MoPd9Ag2 (space group P4/mmm), neutral O interstitial, 24-atom cell by SCAN → density of states N(E) averaged over approximately EF ± 0.4 eV 0.751 states/eV per atom